Within r2SCAN meta-GGA, CuGaC4PN3 in R3m is found to have a formation enthalpy of 0.43 eV/atom. Within PET-OMAD-S (machine-learned potential), NiPd3Si8 in Pm-3m is found to have a Hill shear modulus of 15.41 GPa, a VRH Young's modulus of 44.52 GPa, a highest Gamma-point phonon wavenumber of the calculated cell of 350.7 cm-1, an E_mix (ref. NiSi2 and PdSi2, both Fm-3m) of 5.885 meV per atom, a ν_VRH of 0.445 and a longitudinal wave velocity of the polycrystalline aggregate of 5.306 km s⁻¹. Within r2SCAN+D3(BJ), HfSnPt2Se8 in P2/m (+2.4% axial strain in the [100] direction) is found to have a lowest zone-center optical phonon frequency (negative if imaginary) of -54.71 cm-1. Within MS-PBEl, YScTi in I4mm (cell parameters taken from YScZr) is found to have a density of states N(E) averaged over approximately EF ± 0.2 eV of 1.786 states/eV per atom and an average Fermi velocity of 1.843 10⁵ m/s. Ba2Au in I4/mmm was studied in r2SCAN meta-GGA (remark: without LO-TO splitting), where its highest Γ-point phonon frequency equals 98 cm-1. Within DFT (PBEsol), Sc4NiCu3 in P4/mmm is found to have a V/N of 16.2 Å3/atom. MgHg2Zn2Te5 in I-4m2 was studied in r2SCAN meta-GGA, where its V/N equals 32.3 Å3/atom. Within DFT (PBEsol), CsSrAs in P4/nmm is found to have a lowest zone-center optical phonon frequency (negative if imaginary) of 30.96 cm-1. Y3Co2Ga in P4/mmm (ε_biax = -2.25% in the (001) plane) was studied in HLE17, where its magnetization M equals 0.14 μB per atom. Within HSE06 hybrid DFT, Cu3Rh2Pt in P3m1 is found to have a formation enthalpy of 0.01 eV/atom. Within DFT-LDA, La2YScO6 in P-6m2 is found to have a direction-averaged hole mass mh (harmonic mean) of 1.548 mₑ, a Hill shear modulus of 39.86 GPa, a VRH Young's modulus of 107.6 GPa, a C11 of 153.8 GPa, a C12 of 103.3 GPa and a C13 of 58.46 GPa. Within PET-OMat-S (machine-learned potential), Fe5S4 in I4/m is found to have a K0 of 13 GPa.